Computed values

According to r2SCAN+rVV10, C2H4 on the clean, siloxane-closed (0001) surface of α-quartz SiO2 (coverage 0.70 per nm², intact) has an adsorbate net charge from Bader analysis of 0.01 e and a VL shift upon adsorption of -0.01 eV.

At the rev-vdW-DF2 level, AlO on Mo(321) shows a q_ads (Bader) of -0.36 e, a work function change upon adsorption at one adsorbate per 1.11 nm² of 0.05 eV and a highest-frequency harmonic mode of the adsorbate of 564 cm⁻¹.

At the rev-vdW-DF2 level, adsorbed HF on Ru(0001) with preadsorbed I at 5.9 atoms/nm² (1.02 nm² cell) shows a q_ads (Bader) of -0.06 e, a ΔΦ (after minus before adsorption) of 0.00 eV and a highest-frequency harmonic mode of the adsorbate of 3409 cm⁻¹.

According to r2SCAN+rVV10, H2O2 adsorbed on hydroxylated α-Al2O3(0001), with 15.3 bridging OH per nm² (coverage 0.73 per nm², intact) has an adsorbate net charge from Bader analysis of -0.04 e and a VL shift upon adsorption of 0.15 eV.

According to rev-vdW-DF2, TiF/C54-TiSi2(131) (Si/Ti-terminated, axis convention a < b < c) has a q_ads (Bader) of 0.37 e, a work function change upon adsorption at one adsorbate per 1.11 nm² of -0.18 eV and a highest-frequency harmonic mode of the adsorbate of 469 cm⁻¹.

According to rev-vdW-DF2, cyclo[C(CH2CH3)(SiCl)CHCHCHCH] adsorbed on RuSi(110) (CsCl structure) with mixed Ru/Si termination has a q_ads (Bader) of -0.04 e, a work function change upon adsorption at one adsorbate per 0.97 nm² of -0.69 eV and a highest-frequency harmonic mode of the adsorbate of 3090 cm⁻¹.

At the rev-vdW-DF2 level, Al(CH3)2ClF/Al3Ti(110) (Al-terminated) shows a q_ads (Bader) of -0.98 e, a work function change upon adsorption at one adsorbate per 1.4 nm² of 0.20 eV and a highest-frequency harmonic mode of the adsorbate of 3005 cm⁻¹.

At the r2SCAN+rVV10 level, RuO4 adsorbed on a bare Cu2O(111) slab (coverage 0.81 per nm², intact) (remark: partly dissociated, with a bond stretched by over 18%; a bond of the surface opens) shows an adsorbate net charge from Bader analysis of -2.08 e, a VL shift upon adsorption of 0.42 eV and a modulus of the adsorbate's Hirshfeld-projected spin magnetic moment of 0.15 Bohr magnetons.

According to r2SCAN+rVV10, HF on the bare rhenium (0001) surface (coverage 0.95 per nm², intact) has an adsorbate net charge from Bader analysis of -0.06 e and a change in surface work function due to the adsorbate of -0.02 eV.

At the r2SCAN+rVV10 level, thiophene adsorbed on bare CoSi2(111), ending in a Si-Co-Si trilayer (coverage 0.91 per nm², intact) shows an adsorbate net charge from Bader analysis of -1.08 e and a change in surface work function due to the adsorbate of -0.96 eV.

At the rev-vdW-DF2 level, Al(CH3)3 adsorbed on the Cl-precovered Al-terminated θ-CuAl2(001) surface (8.2 Cl atoms/nm²) (1.46 nm² cell) (remark: the surface itself rearranges) shows a q_ads (Bader) of 0.10 e, a ΔΦ (after minus before adsorption) of -0.36 eV and a highest-frequency harmonic mode of the adsorbate of 3096 cm⁻¹.

At the r2SCAN+rVV10 level, TiI4 on the bare iridium (111) surface (coverage 0.98 per nm², intact) (remark: partly dissociated, with a bond stretched by over 18%; at best metastable, as a reacted form is lower in r2SCAN+rVV10) shows an adsorbate net charge from Bader analysis of 0.58 e and a change in surface work function due to the adsorbate of -1.28 eV.

According to r2SCAN+rVV10, SiMeCl3 adsorbed on Si(100)-(2×1), with one Cl on each dimer atom (coverage 0.85 per nm², intact) has an adsorbate net charge from Bader analysis of 0.00 e and a VL shift upon adsorption of 0.23 eV.

According to r2SCAN+rVV10, CO2 on fluorinated m-HfO2(001) (7.6 bridging F/nm²) (coverage 0.95 per nm², intact) (remark: one of several forms of this termination; the surface is metastable, as it has a lower form) has an adsorbate net charge from Bader analysis of 0.02 e and a VL shift upon adsorption of -0.34 eV.

According to rev-vdW-DF2, CHC(O)CHCO on Co(0001) has a q_ads (Bader) of -1.56 e, a work function change upon adsorption at one adsorbate per 0.85 nm² of -0.07 eV and a highest-frequency harmonic mode of the adsorbate of 3030 cm⁻¹.

At the rev-vdW-DF2 level, Ir(CH3C(O)CHC(CH2)O)(CO)2 adsorbed on Si-terminated IrSi(011) (axes b < a < c) (remark: a bond is so stretched that an adsorbate may be little more than its pieces) shows a q_ads (Bader) of -1.61 e, a work function change upon adsorption at one adsorbate per 1.57 nm² of -0.44 eV and a highest-frequency harmonic mode of the adsorbate of 3092 cm⁻¹.